Simulation summary

At the r2SCAN molecular dynamics level, the recoil ejection of MgCl from the surface of initially bare MgO(100), then modified (O replaced by 2 Cl: 5.7 per nm²) (kick along the outward normal to the group MgCl as a whole with ligands that it shared with its neighbours, which has 5 Mg-Cl and 1 Cl-Mg bonds to the surface and whose Mg lies 1.42 Å below the highest atom, 1.41 nm² cell at 0 K) (remark: not checked against measurements; the threshold for a recoil of one of its atoms alone could be quite different) shows a threshold recoil energy (at which the Mg leaves as MgCl2) of 7.74 eV.
According to DFT (PBEsol), polar orthorhombic (Pca21) Hf0.5Zr0.5O2 with Tb on 6.25% of the cation sites and compensating vacancies on 1.56% of the O sites (stress-free, one quasi-random Hf15Zr15Tb2O63 cell, single domain, axis 1 the long one and 3 along the polarization as counted from fluorite) (remark: not checked against measurements) has a piezoelectric constant d33 of -2.4 pm/V, a piezoelectric constant d31 of -1.7 pm/V, a piezoelectric constant d32 of -2.7 pm/V, a piezoelectric constant d15 of -2.5 pm/V, a piezoelectric constant d24 of 8.6 pm/V and a piezoelectric constant d33,f of a clamped film (along c) of -3.83 pm/V.
According to ωB97M-V/C-PCM//B3LYP-D4, wet-chemical Ge-H bond oxidation by aqueous H$_{2}$SO$_{5}$ in a GeH(SiH$_{3}$)$_{2}$-H cluster representing SiGe (3 further explicit waters, etchant at 1 mol/L, its parts already together, one-step oxidation) (remark: this method missed its lab check) has a Gibbs energy of the reactant complex relative to the separated reactants (25 °C) of 35.5 kJ/mol and a Gibbs energy of the product complex relative to the separated reactants (25 °C) of -348.4 kJ/mol.
At the HSE06 on r2SCAN geometries level, a Zn atom (bonded to 3 O; to 4 O without the defect; 1.52 Å from the defect) at an O vacancy (charge 0; the missing O was bonded to 1 In, 1 Ga and 1 Zn; nearest metals Zn at 1.5 Å, In at 1.6 Å, Ga at 2.6 Å, Ga at 3.3 Å and In at 3.7 Å) in amorphous InGaZnO4 (cooled at 3 K/ps) (remark: such values missed their lab check; a learned potential made the glass) shows a quadrupole coupling C_Q of ⁶⁷Zn of 26.6 MHz.
At the harmonic transition-state theory on optB88-vdW//rev-vdW-DF2 level, cleavage of Si$_{2}$Cl$_{6}$* into SiCl$_{2}$SiCl$_{3}$* + Cl* on a NbSi$_{2}$(10-12) slab terminated by Si and pre-covered by 6.5 CH$_{3}$ per nm² (1.53 nm² cell) (remark: the same calculation in rev-vdW-DF2 missed its lab check on clean surfaces' barriers; the surface itself rearranges; the layer rearranges into a higher form than its reference, and a lower one may exist; may include a further rebuilding of the surface; any barrier to entering the layer is left out; no saddle, and the path may rise further; may be too fast, as any rise to the separated fragments isn't counted) shows a log10 of the reaction probability per collision from the gas (300 °C, if the layer doesn't block it) of -14.1.
At the LAK on r2SCAN geometries level, an O atom (bonded to 1 In and 3 Zn; 4.00 Å from the defect) at interstitial H (charge +1; as a hydroxyl; nearest metals Zn at 2.3 Å, Zn at 2.4 Å, Zn at 2.5 Å, In at 2.6 Å and Zn at 2.7 Å) in amorphous indium zinc oxide with an atomic In:Zn ratio of 1:2 (remark: such values missed their lab check; a learned potential made the glass; includes a lasting rearrangement of the glass) shows a quadrupole coupling C_Q of ¹⁷O of 0.65 MHz.
At the r2SCAN+rVV10 level, an m-Hf$_{0.5}$Zr$_{0.5}$O$_{2}$ (111) slab in vacuum (P21/c, 6 cation layers) (Hf and Zr in alternate planes, bare, doped with 1 Sr for Hf and 1 O vacancy per 49 Å² cell, dopants in the outermost cation layer) (remark: not checked against measurements) shows a mean effective coordination number of Sr of 5.9, a mean bond length of Sr of 2.543 Å, a mean Bader charge of Sr of 1.64 e, a shortest distance from Sr to O vacancy of 1.98 Å and a mean change in the bond vectors far from the dopants of 0.01 Å.
According to rev-vdW-DF2, Lu on W's site in free-standing monolayer 2H-WS2 (remark: such values missed their lab check) has a transition level above valence band (+1/0) of -0.16 eV, a transition level below conduction band (+1/0) of 2.03 eV, a transition level relative to the vacuum level (+1/0) of -6.09 eV, a transition level above valence band (0/-1) of 0.68 eV, a transition level below conduction band (0/-1) of 1.18 eV and a transition level relative to the vacuum level (0/-1) of -5.25 eV.
At the RPBE ΔSCF on r2SCAN+rVV10 geometries level, a Si atom (bonded to H and 3 Cl, and to Al of the surface) of intact adsorbed SiHCl3 on bare Al(111) (coverage 0.91 per nm²) (remark: its lab check passed, but had no case like this; partly dissociated, with a bond stretched by over 18%; at best metastable, as a reacted form is lower) shows a core-level Si 2p3/2 binding energy (from the Fermi level, calibrated to one measured line) of 100.89 eV.
According to r2SCAN+rVV10, a surface Hf atom (bonded to 6 O, and to O of the adsorbate; 1.1 Å below the adsorbate-free surface's top heavy atom) beside intact adsorbed H2O2 on hydroxylated monoclinic HfO2(001), with 7.6 bridging OH per nm² (coverage 0.95 per nm²) has a shortest bond length Hf-O of 1.98 Å, a longest bond length Hf-O of 2.23 Å and a bond length Hf-O (to the adsorbate) of 2.37 Å.
According to HISS + one-dimensional multiphonon theory with HSE06 coupling, Y-site Co (CoY) in cubic yttrium oxide (Ia-3) (on the Y site with 6 O neighbours at a mean 2.28 Å, net spin 6 μB at charge +2 and 5 μB at charge +1, in a metastable form at charge +1) (remark: the same atoms are lower as another defect; the spin is unsure; a lower electronic state was found; the host also self-traps holes; such values missed their lab check badly, and real capture can be far faster) has a direct multiphonon capture cross-section at 300 K (hole capture at charge +1) of 7.3e-19 cm².
At the r2SCAN+rVV10 level, the band of the wag of CH2 bonded to three Mo (one mode per cell) at the reacting site after the step Me* → CH2* + H* (earlier: Me is adsorbed alone) on bare Mo(110) (1.1 nm² cell) (remark: not checked against measurements; the product may have lower forms) shows an infrared intensity (per cell, field normal to the surface) of 0.0 km/mol.
At the G0W0@ωB97X-D3(BJ)//ωB97X-D3(BJ) level, gaseous NiHCl (name: chlorohydridonickel) (remark: not checked against measurements) shows a binding energy of occupied level 7 (counted from the highest, with levels of like energy grouped) of 12.5 eV, a binding energy of occupied level 8 (counted from the highest, with levels of like energy grouped) of 13.0 eV, a binding energy of occupied level 9 (counted from the highest, with levels of like energy grouped) of 13.7 eV, a binding energy of occupied level 10 (counted from the highest, with levels of like energy grouped) of 14.1 eV, a binding energy of occupied level 11 (counted from the highest, with levels of like energy grouped) of 14.6 eV and a binding energy of occupied level 12 (counted from the highest, with levels of like energy grouped) of 14.9 eV.
At the rev-vdW-DF2 level, the reaction Ir(EtCp)(chd)* → Ir(EtCp)* + chd* on Ir(111) precovered with 5.6 NH per nm² (1.61 nm² cell, chd: 1,3-cyclohexadiene) (remark: this method missed its lab check on clean surfaces' barriers; the surface itself rearranges; counts from the reactant's rearranged layer; the top may be too high, as its layer is in a higher form than the reactant's; the search may have missed a lower arrangement of the layer; the clean surface's value is doubtful; DFT didn't follow the whole path; it binds differently on the clean surface) shows an energy of the transition state less that on the clean surface, both relative to the gas of 2.14 eV.
According to harmonic transition-state theory on rev-vdW-DF2, the dissociation of adsorbed HCOOH into adsorbed COOH and H on Ru(0001) with 1.3 preadsorbed Cp ligands per nm² (1.59 nm² cell) (remark: this method missed its lab check on clean surfaces' barriers) has a log10 of the forward rate constant in s⁻¹ (200 °C) of 10.7, a log10 of the forward rate constant in s⁻¹ (300 °C) of 11.0, a log10 of the forward rate constant in s⁻¹ (400 °C) of 11.2 and a log10 of the backward rate constant in s⁻¹ (300 °C, per site at unit coverages) of 3.4.
At the r2SCAN meta-GGA level, Mn interstitial in a-HfSiO$_{4}$ (charge +3, Fermi level at mid-gap, mean over cells' lowest sites) (remark: not checked against measurements; a learned potential made the glass) shows a solution energy (against bulk Mn) of 0.73 eV and a solution energy (against a free Mn atom) of -2.49 eV.